Compound, Space group, System, Theory, Remark, Work function [eV]
TaSn3Se8, -, "Sb_Sn defect (site 1 of 2) in a sheet, 1/6 substitution", r²SCAN, -, 5.59
VCrCl6, "R3, rhombohedral", "2D sheet, thickness 1 layer", PBE, -, 5.91
hafnium oxide, -, "slab model of the (100) surface, ≈7 Å thick, O → Se substitution at the outermost O sites", PBEsol, doubtful, 3.91
heazlewoodite (nickel subsulfide), -, "(0001) slab, t_film = 14.0 Å", PBEsol, -, 5.34
Ti2PdZn, "P4/mmm, tetragonal", "(110) slab, t_film = 4.5 Å", PBEsol, -, 4.57
Cd2SSe, R-3m, "(11-20) surface, 5.9 Å film", PBEsol, -, 5.04
BaFe2PAs, "I4mm, tetragonal", "(100) slab, t_film = 3.8 Å", r²SCAN, doubtful, 4.17
FeCo, "P-6m2, hexagonal", "(11-20) slab, t_film = 4.8 Å", PBEsol, doubtful, 4.58
TaNbP2, Pc, "(010) surface, 4.7 Å film", optB88-vdW, -, 4.59
Ni2GaSb, "Pmn21, orthorhombic", "(100) slab, t_film = 7.3 Å", PBEsol, -, 4.59
φ-AgIn2, I4/mcm, "(101) surface, 4.5 Å film", PBE, -, 4.03
HfNbC2, -, "slab model of the (11-20) surface, slab thickness ca. 8 Å, Miller indices {110} referred to the underlying cubic lattice", PBEsol, -, 3.69